Calculated properties

Al(CH3)F adsorbed on Al/Ru-terminated RuAl(110)
functional: optB88-vdW//rev-vdW-DF2
remark: the same calculation in rev-vdW-DF2 missed its lab check; some starts fell apart, so it may be short-lived
formation energy (against Al(s), CH4(g), HF(g) and H2(g)): -2.45 eV

N-decorated O vacancy near the interface of amorphous HfO₂ on amorphous In₃GaZn₂O₈, d_int = 2.9 Å (in a-In₃GaZn₂O₈, from interface #1)
functional: r2SCAN meta-GGA
remark: one site in one model; the glass itself may hold the carrier; the passivant doesn't stay bonded at the defect; includes a wider rearrangement of the stack; its depth differs with its charge; the same calculation in HSE06 missed its lab check
transition level above valence band of amorphous In3GaZn2O8 (+5/+4): 0.20 eV

amorphous In-Ga-Zn oxide (In:Ga:Zn = 1:2:1), In atom (bonded to 5 O; to 6 O without the defect; 3.41 Å from the defect) at an O vacancy holding one H (charge -1; as H on metal; the missing O was bonded to 1 In and 2 Ga; nearest metals Ga at 1.7 Å, Ga at 2.1 Å, Ga at 2.5 Å, In at 3.2 Å and In at 3.4 Å)
functional: LAK on r2SCAN geometries
remark: such values missed their lab check, which had only other elements; a learned potential made the glass; metals trap two of the electrons, and in HSE06 such forms are almost never as stable as charge +1; includes a lasting rearrangement of the glass
quadrupole coupling C_Q of ¹¹⁵In: 250 MHz

reaction RhCp(CO)2* → Rh(cyclo[CCHCHCHCH])(CO)2* + H* on Rh(211) precovered with 11.2 H per nm², slab area 1.78 × 10⁻¹⁴ cm² per cell
functional: harmonic transition-state theory on rev-vdW-DF2
remark: this method missed its lab check on clean surfaces' barriers; the barrier may be too low, as DFT didn't follow the whole path; DFT didn't follow the whole path; the saddle is mainly another motion than the bond's breaking; may be too fast, as any rise to the separated fragments isn't counted
log10 of the reaction probability per collision from the gas (300 °C, if the layer doesn't block it): 0.0

α-cristobalite SiO₂(101) surface with 4.9 single silanol groups per nm², band of the rock of CH3 bonded to Si (mixed with the antisymmetric Si-C stretch of CH3 bonded to Si; the 2nd highest in wavenumber of 3 such; 2 modes per cell) at the reacting site before the step O-SiMe3* + SiH2(NEt2)2 → O-SiH2(NEt2)* + SiMe3(NEt2) (earlier: SiMe3(NMe2) binds at O-H and loses NMe2 as HNMe2), computational cell 1.6 nm² in area
functional: r2SCAN+rVV10
share of the named motion in the band: 58 %

HNMe2 adsorbed on AlN(10-10), with one NH2 on each top Al and one H on each top N, molecular adsorbate, areal density 1.08 nm⁻²
functional: rev-vdW-DF2//r2SCAN+rVV10
remark: not checked against measurements
adsorption energy (negative if bound): -0.47 eV

additional H atom in a-TaC, averaged over the simulated samples
functional: r2SCAN meta-GGA
remark: not checked against measurements; the glass itself settled at a site, which makes this unsure; a learned potential made the glass
zero-point correction to the solution energy at the most stable site (from H2 gas): 0.06 eV
zero-point correction to the activation energy of diffusion: -0.03 eV

gaseous SiMe3(NHSiMe3), name: hexamethyldisilazane (HMDS)
functional: binary-encounter-Bethe (BEB) theory on G0W0 levels//ωB97X-D3(BJ)
remark: not checked against measurements
total electron-impact ionization cross section at 10 eV: 0.134 Å²
total electron-impact ionization cross section at 12 eV: 0.917 Å²
total electron-impact ionization cross section at 15 eV: 3.80 Å²
total electron-impact ionization cross section at 20 eV: 10.8 Å²
total electron-impact ionization cross section at 30 eV: 20.4 Å²
total electron-impact ionization cross section at 50 eV: 27.6 Å²

gas-phase reaction MoCp2 + SiF(OH)(OSiH3)2 → MoH(OSiF(OSiH3)2)Cp2, second reactant: a molecular model of a silanol beside a fluoride; surface modeled: silica
functional: PW6B95-D3(BJ)//ωB97X-D3(BJ)
remark: not checked against measurements
reaction enthalpy at 298 K: -137.9 kJ/mol

amorphous In-Zn-O with In:Zn = 2:1, nearest metal to an H on metal at an O vacancy holding one H (charge -1; with two electrons trapped on metals)
functional: LAK on r2SCAN geometries
remark: such values missed their lab check, which had only other elements; a learned potential made the glass; most sites may ionize in a larger cell; some sites aren't minima in HSE06; some sites include a lasting rearrangement of the glass; most sites are probably less stable than at charge +1
size of the quadrupole coupling C_Q of ¹¹⁵In (mean over 12 sites where that is In): 257 MHz
size of the quadrupole coupling C_Q of ¹¹⁵In (lowest of 12 sites where that is In): 95 MHz
size of the quadrupole coupling C_Q of ¹¹⁵In (highest of 12 sites where that is In): 432 MHz
scatter (1σ) of the size of the quadrupole coupling C_Q of ¹¹⁵In (over 12 sites where that is In): 110 MHz
size of the quadrupole coupling C_Q of ¹¹⁵In (mean over the 7 sites where it's bonded to 4 O and 1 H): 256 MHz
size of the quadrupole coupling C_Q of ¹¹⁵In (mean over the 4 sites where it's bonded to 5 O and 1 H): 241 MHz

HfO₂ (amorphous) on WS₂ (monolayer), O atom (bonded to 3 Hf at 1.99 to 2.08 Å; 4.4 Å from the defect's centre; 4.1 Å into the amorphous HfO2 from the other interface) at an O vacancy (charge 0; 6.2 Å into the amorphous HfO2 from the interface) in a stack
functional: HSE06 ΔSCF on HSE06+D3(BJ) geometries
remark: atoms' shifts narrowly missed their lab check; one small model of the interface
core-level O 1s binding-energy shift (relative to the mean line inside the amorphous HfO2 without the defect): -0.27 eV

V_O with 2 N substituting for 2 adjacent O, near the amorphous HfO₂/amorphous In₂O₃ interface, d_int = 0.6 Å (in a-In₂O₃, from interface #1)
functional: TASK
remark: one site in one model; shallow levels aren't counted; the defect moves or rebonds away from this site; includes a wider rearrangement of the stack; a more oxidized form may be more stable
stable charge with the Fermi level at the VBM of amorphous In2O3: 6 e